Computed values

Formula & Symmetry & Method & Result \\
\hline
Bi3Ca5H & P6_3/mcm & r2SCAN+rVV10 & in-plane (ab) hole effective mass 0.18 mₑ; c-axis hole mass m_h,c 0.10 mₑ \\
NaBiWO8S & I-4 & r2SCAN & in-plane (ab) hole effective mass 1.2 mₑ; c-axis hole mass m_h,c 4.4 mₑ \\
SrBaRb2Cl6 & P2_1/c & r2SCAN+rVV10 & m_h* (⊥ ab plane) 3.5 mₑ; b-axis hole mass m_h,b 17 mₑ; hole mass along the a-axis 20 mₑ \\
ZnTi(BO3)2 & P21/c & r2SCAN & m_h* (28° from a*) 1.7 mₑ; m_h* at 8° from [10−1] 6.2 mₑ; b-axis hole mass m_h,b 6.2 mₑ \\